We ran PBEsol on HSE06 geometries on Ga on Hf's site next to La on Zr's site in HfZrO4 in Pc (polar orthorhombic phase, Hf and Zr in alternate (001) planes, charge -1, spin 1/2, about C1 symmetry, nucleus: O with 1 Ga at 1.93 Å, 1 Zr at 2.10 Å, 1 O at 2.13 Å and 1 La at 2.43 Å, 2.13 Å from the atom with the most spin) (remark: this charge is never the stable one) and found that its isotropic ¹⁷O hyperfine coupling a is -38.9 MHz, its axial ¹⁷O hyperfine coupling b (A∥ = a + 2b) is -62.2 MHz and its net spin on the atom (in its Voronoi cell) is 0.399 electrons.
We ran r²SCAN on HSE06 geometries on a complex of a Mg substitutional on Hf and a Mg substitutional on Hf in ferroelectric orthorhombic hafnium oxide (charge -1, spin 1/2, about C1 symmetry, nucleus: O with 3 Hf at 2.12 to 2.21 Å and 1 Mg at 2.16 Å, 2.99 Å from the atom with the most spin) (remark: this charge is never the stable one; the electron may be partly the host's own; in a test radical the isotropic part was over 25% off the all-electron value) and found that its isotropic ¹⁷O hyperfine coupling a is -6.00 MHz and its axial ¹⁷O hyperfine coupling b (A∥ = a + 2b) is -5.58 MHz.